DFT results

Task: estimate the RPBE//rev-vdW-DF2 result for the Langmuir–Hinshelwood step Al(CH3)3Cl* + RuCl(CO)3* → Ru(CH3)Cl(CO)3* + Al(CH3)2Cl* on Ru(0001) (remark: a bond is so stretched that an adsorbate may be little more than its pieces; close to its periodic image, so may depend on the cell's size; the barrier may be far too high, as the path may not begin at the reactant's lowest pose; the path may not begin at the reactant's pose; only an estimate, as no saddle converged).
Answer: activation energy relative to the separately adsorbed reactants 2.16 eV